Within DFT-HSE06, the (0001) facet of beta-molybdenum disilicide (t_film = 13.1 Å) is found to have a computed energy gap of 0.0 eV.
rhombohedral graphite (carbon) was studied in vdW-DF, where its computed energy gap equals 0.0 eV. In the lab, C (diamond II, Fd-3m) shows a band gap of 5.47 eV.
Within DFT-PBEsol, the (110) facet of tetragonal AlCuNi (space group No. 107) (t_film = 10.3 Å) is found to have a computed energy gap of 0.0 eV.
The (10-11) surface of hcp Cu (space group P63/mmc) (5.9 Å film) was studied in DFT-PBEsol, where its computed energy gap equals 0.0 eV. Experimentally, bulk Cu (Fm-3m) has a band gap of 0 eV (a metal, no gap).
The (10-10) facet of trigonal Cl₂KTl (space group No. 164) (t_film = 3.7 Å) was studied in DFT-PBEsol, where its computed energy gap equals 3.3 eV.
The (111) surface of Au (space group Fm-3m) (14.5 Å film) was studied in revPBE, where its computed energy gap equals 0.0 eV. In the lab, bulk Au (Fm-3m) shows a band gap of 0 eV (a metal, no gap).
Within optB86b-vdW, GeSi3O8 (space group P2/m) is found to have a computed energy gap of 3.8 eV.
The (100) surface of NbCoNiSi2 (space group I-4m2) (7.1 Å film) was studied in DFT-PBEsol, where its computed energy gap equals 0.0 eV.
Within DFT-PBE, rhombohedral CoFe (space group No. 166) is found to have a computed energy gap of 0.0 eV. As measured, CoFe (phase not stated) has a band gap of 0 eV (metallic, no gap).
trigonal ordered CdS₀.₅Se₀.₅ (space group No. 156) was studied in HSE06@PBE, where its computed energy gap equals 1.6 eV.
The (110) facet of silicon-II (t_film = 11.9 Å) was studied in DFT-PBE, where its computed energy gap equals 0.0 eV. In the lab, bulk Si (cubic, Fd-3m) shows a band gap of 1.12 eV (298 K).
The (110) surface of rutile ZnF2 (space group P42/mnm) (10.0 Å film) was studied in HSE06@PBE, where its computed energy gap equals 5.5 eV. Experiment gives bulk ZnF2 (P42/mnm) a band gap of 7.0 eV.
trigonal C₃NbV₂ (space group No. 164) was studied in DFT-PBE, where its computed energy gap equals 0.0 eV.
A (001) slab of cesium chloride (ca. 11 Å thick, outermost cesium exchanged for silver) was studied in DFT-HSE06, where its computed energy gap equals 2.6 eV.
rhombohedral HfO₆SnZn₂ (space group No. 146) was studied in HSE03, where its computed energy gap equals 4.2 eV.
Within DFT (LDA), a 2D form of rhombohedral GeI₂LaY (space group No. 160) (1L) is found to have a computed energy gap of 0.2 eV.